{"formula": "atomic Ru adsorbed on Ru(0001) precovered with 3.9 C per nm²", "case": "1.02 nm² cell", "xc": "r2SCAN+rVV10//rev-vdW-DF2", "remark": "the same calculation in rev-vdW-DF2 missed its lab check on clean surfaces; the search may have missed a lower arrangement of the layer", "ΔE_form vs. Ru(s) [eV]": 1.64, "adsorption energy difference from the bare surface (positive if weaker) [eV]": 0.26}